Calculated properties

At the DFT-HSE06 level, Cr on Al's site in wurtzite AlN [P63mc] (charge -2, spin 5/2, about C3v symmetry, nucleus: Al with 4 N at 1.82 to 1.92 Å, 3.0 Å from the atom with the most spin, mean of 3 alike) shows a ²⁷Al quadrupolar coupling constant of -6.63 MHz, a quadrupolar asymmetry parameter ηQ of 0.51, an integrated spin magnetization in the atom's Voronoi volume of 0.026 electrons, a s-projected spin magnetization within the atom's PAW sphere of 0.001 electrons, an integrated p spin density inside the atomic PAW sphere of 0.003 electrons and an atomic d spin population ρd (PAW sphere) of 0.004 electrons.

According to PBEsol on HSE06 geometries, Si(Al)–Si(Al) in alpha-Al₂O₃ [R3̄c, rhombohedral] (charge -1, spin 1/2, about C3 symmetry, nucleus: Al with 6 O at 1.84 to 2.03 Å, 3.16 Å from the atom with the most spin, mean of 3 alike) (remark: this charge is never the stable one) has a ²⁷Al quadrupolar coupling constant of 2.37 MHz and an integrated spin magnetization in the atom's Voronoi volume of 0.003 electrons.